Calculated properties

| Compound | Symmetry | System | Theory | Remark | Mean electron effective mass [m_e] | lab value |
|---|---|---|---|---|---|---|
| InAl2N3 | I-4m2 | - | PBEsol | - | 0.21 | - |
| barium tritelluride | P$\bar{4}$2$_1$m | - | LDA | doubtful: the cells may differ in a second way, such as a distortion that only some of them made, so their differences needn't come from the stated change | 0.16 | - |
| Cd$_2$SSe | P$\bar{4}$m2 | -2.4% biaxial strain in the (001) plane, other dimensions held | revTPSS | - | 0.10 | - |
| dolomite CaMgC$_2$O$_6$ | - | -1% biaxial strain in the (0001) plane | r²SCAN | doubtful | 2.04 | - |
| cubic BaSnO3 | Pm-3m | at 5 GPa | PBE | - | 0.16 | BaSnO3 (Pm-3m): electron mass 0.4 m_e (film, 298 K, La-doped, epitaxial on (001) SrTiO3, from thermopower vs carrier density) |
| GeC | R-3m | +3% uniaxial strain along [1-100] | optB86b-vdW | doubtful | 0.36 | - |
| antifluorite Li2Se | Fm-3m | - | r²SCAN | - | 0.38 | - |
| Al2PAs | R3m | - | PBEsol | - | 0.32 | - |
| CsK3I4 | Pm-3m | - | PBE | - | 0.36 | - |
| Cs$_2$NaYBr$_6$ | Fm$\bar{3}$m | on the lattice of Cs2NaYCl6 | PBE | - | 0.89 | - |
| Al$_2$PSb | P$\bar{4}$m2 | at 1 GPa | PBEsol | doubtful | 0.26 | - |
| Al3PAsSb | Imm2 | - | PBEsol+D3 | doubtful | 0.33 | - |
| NaPCO | R3m | - | vdW-DF-C09 | - | 1.43 | - |
| rock-salt SrS | Fm-3m | -0.75% biaxial strain in the (001) plane | r²SCAN | doubtful | 0.41 | - |
| zinc-blende boron phosphide | F$\bar{4}$3m | -1.5% biaxial strain in the (111) plane | WC | - | 0.32 | unstrained BP (zincblende, F-43m): electron mass 0.67 m_e (300 K) |
| K$_3$AgCl$_4$ | Pm$\bar{3}$m | - | PBE | - | 0.39 | - |